Calculated properties

With DFT (r2SCAN), we obtain for Sn₃Cu₂Tl₂Se₈ [No. 12] a theoretical band gap of 0.24 eV.
With DFT (r2SCAN), we obtain for Ni₃Cs₂S₄ [No. 194] a theoretical band gap of 1.14 eV.
Calculations on silicon sesquioxide (Si₂O₃) [No. 167] with hybrid DFT (HSE06) yield a theoretical band gap of 5.66 eV.
Calculations on Li₂GeSiO₅ [No. 8] with DFT (r2SCAN) yield a theoretical band gap of 4.41 eV.
Measurements on CuI (sphalerite, F-43m) find a band gap of 2.95 eV (298 K, direct). Calculations on copper(I) iodide (CuI) [No. 166] with hybrid DFT (HSE06) yield a theoretical band gap of 2.20 eV.
With DFT (PBEsol), we obtain for GaSc₃S₆ [No. 36] a theoretical band gap of 1.36 eV.
With hybrid DFT (HSE06), we obtain for BiAuCa [No. 216] a theoretical band gap of 0.00 eV.
With DD-r²SCANH with spin-orbit coupling, we obtain for SbCl₂F [No. 2] a theoretical band gap of 5.78 eV.
With an optimally tuned hybrid with spin-orbit coupling, we obtain for zinc orthotellurate (Zn₃TeO₆) [No. 146] a theoretical band gap of 3.96 eV.
With r²SCAN+rVV10, we obtain for SnO₂H₂ [No. 15] a theoretical band gap of 1.85 eV.
With DFT (r2SCAN), we obtain for AlAcGe₂ [No. 164] a theoretical band gap of 0.00 eV.
With r²SCAN+rVV10, we obtain for Be₄NaP₃ [No. 38] a theoretical band gap of 0.98 eV.